Computed values

Q: What does DFT (r2SCAN) give for Mg diffusion via vacancies in tantalum silicide (TaSi2) (No. 180) (on the Si sublattice, in a pair with one Si vacancy)?
A: The net Bader charge of the Mg atom in the transition state is 1.56 e, the μ(Mg) at the transition state is 0.0 μ_B, the relaxation volume at the saddle point is 7.2 Å^3, the shortest Mg–Si separation in the transition-state geometry is 2.56 Å and the shortest Mg–Ta separation in the transition-state geometry is 2.67 Å.

Task: estimate the transition-state theory on rev-vdW-DF2//r2SCAN+rVV10 result for the reaction Si2H6(g) → SiH3* + SiH3* (dissociative adsorption; the two halves go to facing atoms of two dimer rows) at whichever two nearby dimer atoms give the lowest path (bare Si and bare Si) on bare Si(001)(2×1) in a four-dimer periodic model (lateral cell area of 1.18 nm²) (remark: r2SCAN+rVV10 missed its lab check on barriers; a spin crossing wasn't calculated; a state with two lone dangling bonds may have a lower, spin-polarized form).
Answer: log₁₀ of the first-order rate constant for reaction from the adsorbed state, in s⁻¹, at 800 °C 10.3 and log₁₀ of the first-order rate constant for reaction from the adsorbed state, in s⁻¹, at 1000 °C 10.6

Task: estimate the DFT (r2SCAN) result for an In atom (bonded to 4 O at 2.04 to 2.11 Å) in amorphous InGaZnO4 of low density (5.53 g/cm³) (defect-free, quenched sample 6) (remark: such values missed their lab check, which had only other elements; a learned potential made the glass).
Answer: ¹¹⁵In NQCC (C_Q) -187 MHz and electric-field-gradient (EFG) asymmetry η 0.19

Q: What does optB88-vdW//rev-vdW-DF2 give for W(110) with adsorbed Si(CH3)2(OH) (remark: the same calculation in rev-vdW-DF2 missed its lab check)?
A: The ΔE_form (ref. CH4(g), SiH4(g), H2O(g), H2(g)) is -1.95 eV.

Q: What does r2SCAN+rVV10 give for a free-standing (100) film of 6 cation layers cut from monoclinic (P21/c) HfO2 (with 4 H2O taken up on each face per 27 Å² cell) (remark: this method missed its lab check)?
A: The γ_surf (mean of both faces, relative to the crystal and free H2O at 0 K) is -1.0 J/m2 and the adsorption energy per H2O relative to the bare film (negative if favorable) is -1.348 eV.

Q: What does transition-state theory on r2SCAN+rVV10 (no better than guessing on published processes) give for the initial uptake of dichlorobis(cyclopentadienyl)hafnium after the inhibitor acetylacetone (enol) (100 Pa; a layer with a one-molecule gap in each cell wherever it stays) on bare W(110) as against amorphous SiO2 with 4.1 × 10¹⁴ OH/cm² (P_prec = 10 Pa) (remark: this method missed its lab check on sticking probabilities; first steps on ideal surfaces, not a film's selectivity; one patch of a glass that a learned potential made; the reference surface relaxed to a lower form; the slab has a lower form; this approach missed its lab check on selectivity; uptake on SiO2 may be too low; uptake on W(110) may be too high)?
A: The log10 of the uptake rate ratio of W(110) to SiO2 at 250 °C is 3.0.

Q: What does r2SCAN on r2SCAN+rVV10 geometries give for an O atom (bonded to 2 O) of intact adsorbed O3 on bare Cu(111) (coverage 1.14 per nm²) (remark: at best metastable, as a reacted form is lower)?
A: The atoms-in-molecules (AIM) charge on O in the ground state is -0.02 e, the Bader charge on core-ionised O, counting the hole's positive charge is -0.05 e and the increase in the adsorbate's Bader electron population with the core hole (an overestimate of the charge transfer) is 0.83.

Task: estimate the RPBE//rev-vdW-DF2 result for CF_ad → Cad + F_ad on the (0001) surface of Co (remark: not checked against measurements).
Answer: energy of reaction with all species adsorbed separately 0.04 eV

Q: What does a mean-field microkinetic model on r2SCAN+rVV10//rev-vdW-DF2 (worse than guessing on published processes) give for thermal atomic layer deposition of molybdenum on Mo(110) from alternating pulses of MoO2(acac)2 and H2 (doses: 10 Pa for 2 s then 100 Pa for 10 s, with 5 s purges, acac: acetylacetonate) (remark: this model missed its lab check; the model has no sink for the precursor's carbon, so any that stays limits growth; no growth of Mo, with solid C favoured; that may be false, as this functional puts deposition too far uphill)?
A: The net Mo gain per ALD cycle at a substrate temperature of 100 °C is 0.00 atoms/nm².

Task: estimate the r2SCAN ΔSCF result for a Hf atom (bonded to 6 O at 1.96 to 2.25 Å and 1 N at 2.88 Å; 2.8 Å from the defect's centre; 2.8 Å into the monoclinic HfO2(010) from the electrode's outer plane) at an O vacancy (2.0 Å into the monoclinic HfO2(010) from the electrode's outer plane) in a stack of m-phase HfO2(010) film between TiN(001) contacts (remark: atoms' shifts narrowly missed their lab check; one small model of the interface; the stack has a lower, rebuilt form; the oxide's binding energies are probably too high).
Answer: Hf 4f binding energy relative to gas-phase HfF4 (solid referenced to the Fermi level, gas to the vacuum level) -8.57 eV

Task: estimate the ωB97M-V//r2SCAN+rVV10 result for HfCl4 on an a-SiO2 slab with a surface density of 4.1 F per nm² (adsorbed as the whole molecule, 0.69 per square nanometre) (remark: not checked against measurements; one small patch, and a learned potential made the glass; the surface is metastable, as it has a lower form).
Answer: ΔE_ads (negative means binding) -0.67 eV

Q: What does scalar-relativistic PBE0 give for an isolated neutral K–Xe atom pair (lowest state found, E(AB) − E(A) − E(B)) (remark: not checked against measurements)?
A: The interaction energy at a separation of 3.25 Å is 0.202 eV, the interaction energy at a separation of 3.5 Å is 0.106 eV and the interaction energy at a separation of 3.75 Å is 0.058 eV.

Task: estimate the DFT (r2SCAN) result for a self-supporting film (orientation (100), thickness 1.16 nm) of tantalum phosphide (TaP) (No. 109) (7 monolayers) (remark: not checked against measurements; magnetic here, unlike the bulk, perhaps spuriously).
Answer: formation energy per atom relative to the parent bulk crystal at 0 K 0.493 eV/atom and effective surface energy γ_eff at 0 K (excess energy per nominal area) 2.92 J/m2

Task: estimate the r2SCAN+rVV10 result for polar orthorhombic (Pca21) HfO2 with La on 6.25% of the cation sites and Nb on 6.25% of the cation sites (stress-free, one quasi-random Hf28La2Nb2O64 cell, single domain, axis 1 the long one and 3 along the polarization as counted from fluorite) (remark: not checked against measurements).
Answer: piezoelectric strain constant d33 -2.7 pm/V, piezoelectric strain constant d31 -3.8 pm/V, piezoelectric strain constant d32 -1.5 pm/V, piezoelectric strain constant d15 -3.1 pm/V, piezoelectric strain constant d24 7.6 pm/V and substrate-clamped piezoelectric response d33,f along c -4.39 pm/V

Task: estimate the scalar-relativistic r2SCAN result for an isolated neutral Ru–Rh atom pair (lowest state identified, spin-unrestricted SCF).
Answer: expectation value of the total spin-squared operator S² at r = 1.3 Å 0.76, expectation value of the total spin-squared operator S² at r = 1.4 Å 0.76, expectation value of the total spin-squared operator S² at r = 1.5 Å 0.76, expectation value of the total spin-squared operator S² at r = 1.6 Å 0.80, expectation value of the total spin-squared operator S² at r = 1.8 Å 3.80 and expectation value of the total spin-squared operator S² at r = 2 Å 8.81

Q: What does RPBE ΔSCF on r2SCAN+rVV10 geometries give for a surface Rh atom (bonded to 9 Rh, and to 2 C of the adsorbate; 0.2 Å above the adsorbate-free surface's top heavy atom) beside reacted thiophene (rearranged) on adsorbate-free Rh(111) (adsorption density 1.01 nm⁻²) (remark: its lab check passed, but had no case like this; other products may be lower)?
A: The Rh 3d5/2 binding energy (referenced to the Fermi level, calibrated to one measured line) is 307.09 eV and the ΔBE(Rh 3d5/2) vs. the substrate peak is -0.13 eV.